Calculated properties

Within PBEsol, carbon as an impurity at the asymmetrical 52.2° (3 $\bar{4}$ 0)//(2 $\bar{1}$1 10) boundary (Σ = 75) in RuAl with the CsCl structure (lowest arrangement found, 3.0 solute atoms per nm²) (remark: not checked against measurements; the solute changed the boundary's structure) is found to have an average segregation energy per impurity atom with respect to its preferred site in bulk RuAl (negative = favourable) of -1.33 eV.